Calculations on palladium(II) fluoride (I41/amd) with DFT (r2SCAN) yield a density of 5.34 g/cm³, an energy above competing phases of 70 meV/atom and a cohesive energy of 3.30 eV/atom. As measured, PdF2 (phase not stated) has a cohesive energy of 3.46 eV per atom (heats of formation). As measured, PdF2 (tetragonal, P42/mnm) has a density of 5.8 g/cm³.
Calculations on A15 triniobium tin with DFT-PBE yield a density of 8.77 g/cm³, a cohesive energy of 6.21 eV/atom and a states at Fermi level of 1.91 per eV per atom. Measurements on Nb3Sn (Pm-3n) find a density of 8.95 g/cm³ (Cr3Si type).
With rev-vdW-DF2, we obtain for sodium trifluorostannate (R3c) a density of 3.90 g/cm³ and an energy above competing phases of 16 meV/atom.
With DFT (r2SCAN), we obtain for MnNi2Be (Fm-3m) a density of 7.09 g/cm³, an energy above competing phases of 87 meV/atom, a cohesive energy of 4.37 eV/atom and a states at Fermi level of 0.27 per eV per atom.
Calculations on LuMgPd (P-62m) with DFT (r2SCAN) yield a density of 8.23 g/cm³, an energy above competing phases of -11 meV/atom, a cohesive energy of 4.05 eV/atom and a states at Fermi level of 0.66 per eV per atom.
With DFT (r2SCAN), we obtain for CuCr2Se3Cl (P41) a density of 5.19 g/cm³, an energy above competing phases of 14 meV/atom and a cohesive energy of 3.66 eV/atom.
With DFT (r2SCAN), we obtain for AgCo3CrSe5 (Cm) a density of 5.50 g/cm³ and a cohesive energy of 3.70 eV/atom.
With DFT (r2SCAN), we obtain for NaAgO2 (C2/m) a density of 5.24 g/cm³, an energy above competing phases of 23 meV/atom and a cohesive energy of 3.20 eV/atom.
Calculations on FeHf4I4 (Ibam) with r2SCAN+rVV10 yield a density of 7.92 g/cm³, a cohesive energy of 4.69 eV/atom and a states at Fermi level of 0.508 per eV per atom.
With DFT-PBE, we obtain for Mo2Ni3Ga2B2 (Cmmm) a density of 8.46 g/cm³, an energy above competing phases of 97 meV/atom, a cohesive energy of 5.31 eV/atom and a states at Fermi level of 0.63 per eV per atom.
Calculations on La2MgSi2 (P4/mbm) with DFT (r2SCAN) yield a density of 4.66 g/cm³, an energy above competing phases of -53 meV/atom, a cohesive energy of 4.51 eV/atom and a states at Fermi level of 0.37 per eV per atom.
Calculations on scandium chromite (R3c) with r2SCAN+U yield a density of 4.56 g/cm³ and an energy above competing phases of 39 meV/atom.
With r2SCAN+rVV10, we obtain for BaAg2Hg2S4 (P-1) a density of 6.79 g/cm³ and a cohesive energy of 3.16 eV/atom.
Calculations on SrAcAsTe (R3m) with DFT (r2SCAN) yield a density of 6.03 g/cm³, an energy above competing phases of 55 meV/atom and a cohesive energy of 4.47 eV/atom.
With DFT (r2SCAN), we obtain for NbNiAl (Cmcm) a density of 7.04 g/cm³, an energy above competing phases of -26 meV/atom, a cohesive energy of 5.39 eV/atom and a states at Fermi level of 0.66 per eV per atom.
With r2SCAN+rVV10, we obtain for Cs2HgTe4 (I-42d) a density of 5.08 g/cm³, an energy above competing phases of 58 meV/atom and a cohesive energy of 2.42 eV/atom.